Calculations on Li3Sc(BO3)2 [P21/c] with DFT-r2SCAN yield a ΔE_hull of 0.0 meV atom⁻¹, a cohesive energy (E_coh) of 5.98 eV/atom and a volumetric mass density of 2.65 g cm⁻³.

With r2SCAN with spin–orbit coupling, we obtain for wurtzite CuH (remark: The undoped crystal's own electrons and holes change the coefficient by 10 μV/K or more up to 10¹⁸ per cm³ at 600 K and up to 10¹⁹ at 900 K, and the second set's often at heavier doping and lower temperature too. Those values hang on the gap, and on giving electrons and holes the same relaxation time. r2SCAN usually makes a gap too narrow. HSE06 gives these bands a gap of 1.46 eV) a Seebeck coefficient at zero doping and 600 K with 1/τ(E) ∝ DOS(E) of -311 μV K⁻¹ and a Seebeck coefficient at zero doping and 900 K with 1/τ(E) ∝ DOS(E) of -285 μV K⁻¹.

Calculations on monoclinic Zn₂Sn₂As₃N [C2, no. 5] (600 K) with DFT-r2SCAN yield a third-order force as a percentage of the second-order force for classical thermal displacements of 26, a percentage contribution of four-phonon processes to the scattering of heat-carrying phonons of 13 and a percentage contribution of tunneling to thermal conductivity of 3.

With DFT-r2SCAN, we obtain for SrBi3 [Pm-3m] a ħω_max of 14 meV.